Q: What does DFT-r2SCAN give for a Ga atom (bonded to 4 O; 3.60 Å from the defect) at an O vacancy holding one H (charge -1; as H on metal; the missing O was bonded to 2 Ga and 1 Zn; nearest metals Zn at 1.4 Å, Ga at 1.4 Å, Ga at 2.0 Å, Zn at 3.4 Å and Zn at 3.7 Å) in amorphous phase of InGaZnO₄ (3 K/ps quench) (remark: not checked against measurements; a learned potential made the glass; it may ionize in a larger cell; metals trap two of the electrons, and in HSE06 such forms are almost never as stable as charge +1; without the cell's charged background, about 0.2 eV higher per unit of positive charge; with the core hole its sign may differ)?
A: The initial-state Ga 1s binding-energy shift (relative to its element's mean in the defect-free film) is 0.19 eV and the initial-state Ga 1s binding-energy shift (relative to the same atom without the defect) is -0.04 eV.

Task: estimate the DFT-r2SCAN result for a Ga atom (bonded to 5 O; 3.98 Å from the defect) at interstitial H (charge -1; as a hydroxyl; nearest metals Ga at 2.4 Å, Ga at 2.7 Å, Ga at 3.6 Å, Ga at 3.7 Å and Ga at 3.7 Å) in Ga₂O₃ (amorphous) (remark: not checked against measurements; a learned potential made the glass; metals trap two of the electrons, and in HSE06 such forms are almost never as stable as charge +1; without the cell's charged background, about 0.2 eV higher per unit of positive charge; with the core hole its sign may differ).
Answer: initial-state Ga 1s binding-energy shift (relative to its element's mean in the defect-free film) -0.46 eV and initial-state Ga 1s binding-energy shift (relative to the same atom without the defect) 0.01 eV

Task: estimate the DFT-r2SCAN result for a Ga atom (with a share of the trapped electrons; neighbours O at 1.84, 1.85 and 1.98 Å; nearest metal Ga at 2.51 Å; 1.45 Å from the defect) at an O vacancy (charge 0; the missing O was bonded to 2 Ga and 2 Zn; nearest metals Ga at 1.4 Å, Ga at 1.6 Å, Zn at 2.3 Å, Zn at 2.8 Å and Zn at 2.9 Å) in non-crystalline Ga-Zn oxide of metal composition Ga:Zn = 1:1 (remark: not checked against measurements; a learned potential made the glass; with the core hole its sign may differ).
Answer: initial-state Ga 1s binding-energy shift (relative to its element's mean in the defect-free film) 0.32 eV and initial-state Ga 1s binding-energy shift (relative to the same atom without the defect) 0.25 eV

Task: estimate the DFT-r2SCAN result for a Ga atom (bonded to 4 O; 3.49 Å from the defect) at an O vacancy (charge 0; the missing O was bonded to 1 In, 1 Ga and 2 Zn; nearest metals Ga at 1.4 Å, Zn at 1.4 Å, In at 2.5 Å, Zn at 2.7 Å and Zn at 3.4 Å) in amorphous In-Ga-Zn oxide (In:Ga:Zn = 1:3:2) (remark: not checked against measurements; a learned potential made the glass; with the core hole its sign may differ).
Answer: initial-state Ga 1s binding-energy shift (relative to its element's mean in the defect-free film) -0.11 eV and initial-state Ga 1s binding-energy shift (relative to the same atom without the defect) -0.07 eV